| Formula | Symmetry | System | Theory | Remark | Substitution energy E_sub [eV] |
|---|---|---|---|---|---|
| hexagonal SrNi2Zn3 | P6/mmm | nickel-site silver, 1-in-12 replacement | r2SCAN | - | 0.25 |
| high-pressure clinoenstatite (magnesium metasilicate) | - | oxygen-site carbon (4-fold site), 1-in-24 replacement | MACE-MPA-0 (machine-learned potential) | - | 8.54 |
| monoclinic HfZrNb2S8 | C2/m | sulfur-site phosphorus (site 1 of 4), 1-in-16 replacement | SevenNet-0 (machine-learned potential) | doubtful: it includes the strain energy of another functional's geometry | 0.75 |
| rhombohedral YScCS | R3m | yttrium-site lead, 1-in-13 replacement | TM | doubtful: it includes the strain energy of another functional's geometry | 4.26 |
| trigonal InB2P2As | P3m1 | arsenic-site germanium, 1-in-4 replacement | PET-OMAD-S (machine-learned potential) | - | 0.29 |
| HfZrS2Se2 | P2/m | P substituting for Se (next to 3 Zr), 1 in 8 | PBEsol | doubtful: it includes the strain energy of another functional's geometry | 1.90 |
| In5P2As2Sb | Cm | Sn substituting for In (next to 2 As and 2 P), 1 in 15 | r2SCAN | - | 1.30 |
| orthorhombic V3AsN | Cmcm | nitrogen-site oxygen, 1-in-6 replacement | PBEsol | - | -0.71 |
| tetragonal Y3PdAg2 | P4/mmm | palladium-site nickel, 1-in-4 replacement | PBEsol | - | 1.06 |
| chalcopyrite zinc silicon arsenide | - | zinc-site mercury, 1-in-16 replacement | SOGGA | doubtful: it includes the strain energy of another functional's geometry | 0.72 |
| tetragonal BaYB12 | P4/mmm | boron-site oxygen (site 1 of 3), 1-in-24 replacement | r2SCAN | - | -0.45 |
| trigonal NiAgCu2In2 | P3m1 | silver-site gold, 1-in-6 replacement | r2SCAN | - | -0.37 |
| titanite-type CaGe2O5 | C2/c | Se substituting for Ge (6-fold site), 1 in 8 | HSE06 | doubtful: it includes the strain energy of another functional's geometry | 5.11 |
| monoclinic ZrTi2NiSi4 | Pm | zirconium-site tungsten, 1-in-4 replacement | HSE06 | doubtful: it includes the strain energy of another functional's geometry | 1.87 |
| zinc-blende GaP | F-43m | Cr substituting for Ga, 1 in 27 | PBEsol | doubtful | 1.65 |
| monoclinic MgCd3Hg2Te6 | C2 | mercury-site indium (site 2 of 2), 1-in-6 replacement | PBEsol | doubtful | 0.24 |
| tetragonal La7Bi3N2 | I4/mmm | bismuth-site iron (9-fold site), 1-in-6 replacement | HSE06 | doubtful: it includes the strain energy of another functional's geometry | 5.00 |
| hexagonal Ta2NbN3 | P-6 | tantalum-site bismuth (3-fold site), 1-in-12 replacement | rSCAN | doubtful: it includes the strain energy of another functional's geometry | 5.80 |
| triclinic AlPS3Se | P1 | aluminum-site cobalt, 1-in-6 replacement | PET-OMat-S (machine-learned potential) | - | 2.63 |
| rhombohedral BaBiO3 | R-3 | Hf substituting for Ba, 1 in 8 | GAM | doubtful: it includes the strain energy of another functional's geometry | -1.71 |
| ScGe2 | C2/c | Zr substituting for Sc, 1 in 10 | PBEsol | - | -0.24 |
| karrooite (MgTi2O5) | Cmcm | Si substituting for O (next to 2 Mg and 2 Ti), 1 in 30 | r2SCAN+rVV10 | - | 10.94 |
| tetragonal Ta2Se | P4/nmm | selenium-site nitrogen, 1-in-8 replacement | mBEEF | doubtful: it includes the strain energy of another functional's geometry | -0.34 |
| α2-trititanium aluminide | - | aluminum-site iridium, 1-in-6 replacement | HSE06 | doubtful: it includes the strain energy of another functional's geometry | 0.11 |
| monoclinic arsenic selenide | C2/m | arsenic-site titanium (3-fold site), 1-in-12 replacement | LDA | doubtful: it includes the strain energy of another functional's geometry | -1.72 |
| Sr2AuGa4Ge3 | P-4m2 | Cd substituting for Au, 1 in 4 | optPBE-vdW | doubtful: it includes the strain energy of another functional's geometry | 0.82 |
| tetragonal magnesium orthosilicate | I4_1/amd | magnesium-site niobium, 1-in-8 replacement | MS-PBEl | doubtful: it includes the strain energy of another functional's geometry | 4.22 |
| tetragonal AgHg2AlS4 | I-42m | silver-site lead, 1-in-5 replacement | LDA | doubtful: it includes the strain energy of another functional's geometry | 0.68 |
| monoclinic Pt2Ni3CuAl6 | Cm | platinum-site gold (next to 8 Al, 1 Cu, 4 Ni and 1 Pt), 1-in-6 replacement | r2SCAN | - | 1.70 |
| orthorhombic LaCuO3 | Imma | copper-site zinc, 1-in-8 replacement | PET-OMat-S (machine-learned potential) | - | -1.05 |
| HfPdSi | Pnma | As substituting for Si, 1 in 8 | r2SCAN+D3(BJ)-ATM+SOC | - | 0.14 |
| 15R-silicon carbide | R3m | silicon-site tungsten (site 4 of 5), 1-in-35 replacement | MACE-MPA-0+D3(BJ) (machine-learned potential) | - | 3.46 |